Crystal; System; Theory; Remark; Intrinsic Ec from the steepest slope of the path (forward) [MV/cm]; Ec (intrinsic, max. path slope, backward) [MV/cm]
ZrO2 (polar orthorhombic Pca2₁) doped with Ba on 3.12% of the cation sublattice and charge-balanced by vacancies on 1.56% of O sites; (001) epitaxial film, biaxial strain of -3%, alloy modelled by one Zr31BaO63 SQS, spatially uniform switching by oxygen transit through the metal planes, via Pbcm; r2SCAN+rVV10; "this method missed its lab check; real films switch at far lower fields"; 16.8; 15.0